ScHfNi2Ga4 (space group Amm2) by r2SCAN → scandium 3d density of states at the Fermi energy per eV per scandium atom 0.35, hafnium 5d density of states at the Fermi energy per eV per hafnium atom 0.49, nickel 3d density of states at the Fermi energy per eV per nickel atom 0.22, gallium 4s density of states at the Fermi energy per eV per gallium atom 0.010, gallium 4p density of states at the Fermi energy per eV per gallium atom 0.11
Sc-Cr-Ru compound Sc2CrRu3 (space group P6_3/mmc) by r2SCAN → scandium 3d density of states at the Fermi energy per eV per scandium atom 0.40, chromium 3d density of states at the Fermi energy per eV per chromium atom 0.52, ruthenium 4d density of states at the Fermi energy per eV per ruthenium atom 1.11
In2La6ON (space group Fm-3m) by r2SCAN+rVV10 → lanthanum 5d density of states at the Fermi energy per eV per lanthanum atom 0.55, lanthanum 4f density of states at the Fermi energy per eV per lanthanum atom 0.060, indium 5s density of states at the Fermi energy per eV per indium atom 0.001, indium 5p density of states at the Fermi energy per eV per indium atom 0.084, oxygen 2p density of states at the Fermi energy per eV per oxygen atom 0.024, nitrogen 2p density of states at the Fermi energy per eV per nitrogen atom 0.022
Ir-Cu compound IrCu3 (space group P4/nmm) by r2SCAN → iridium 5d density of states at the Fermi energy per eV per iridium atom 0.71, copper 3d density of states at the Fermi energy per eV per copper atom 0.11